Calculated properties

| Crystal | System | Method | Remark | Result |
|---|---|---|---|---|
| intact O2 molecule in the interstitial space of amorphous In–Ga–Zn oxide (In/Ga/Zn = 1/4/1) | at a site beside a void where it rests at charge 0 as a triplet O2 molecule, with O bonded to Zn at 2.44 Å, and O bonded to no metal | DD-PBE0 | a learned potential made the glass; not checked against measurements, and a related check on crystals missed; one site in one model | trap depth Ec − Et (0/−2) 1.44 eV; trap depth Ec − Et (0/−1) 1.13 eV; trap depth Ec − Et (−1/−2) 1.76 eV |
| clean Cu2O(111) slab | Hf atom (in Cl3Hf; bonded to 3 Cl, and to 2 O of the surface) of the adsorbed product of the step HfCl4 → HfCl3* + Cl*, coverage 0.81 per nm² | PBEsol ΔSCF on r²SCAN+rVV10 geometries | its lab check passed, but had no case like this; another termination may be more stable; the surface is metastable, as it has a lower form; its calibration, in a metal, may not carry over; the product may have lower forms; less sure, as electrons probably drifted into a level that the hole pulls down; less sure for a transition metal in a compound | Hf 4f7/2 XPS peak position on a binding-energy scale zeroed at the adsorbate-free surface's vacuum level and calibrated with one measured line 21.19 eV |
| amorphous SiO2 surface at a coverage of 4.1 OH per nm² | C atom (in C4H10AlO; bonded to 3 H and Al) of reacted AlMe2(OiPr) (split into C4H10AlO (on O) and CH3 (on Si)), coverage 0.69 per nm² | r²SCAN on r²SCAN+rVV10 geometries | one small patch, and a learned potential made the glass; the surface is metastable, as it has a lower form; other products may be lower | Bader charge on C in the ground state -0.78 e; Q_Bader of C (final state, incl. core-hole charge) -1.42 e; adsorbate Bader electron gain in the core-hole state (overstates charge transfer) 0.11 |
| Ru(0001) with no preadsorbed species | band of the skeletal bend at B bonded to two F and Ru (the higher in wavenumber of 2 such; one mode per cell) at the reacting site before the step F* + BF2* → BF3 (earlier: BF3 dissociates at its bond to F), 1.0 nm² cell | PBEsol | such values missed their lab check in r2SCAN+rVV10 | harmonic wavenumber 550 cm^-1 |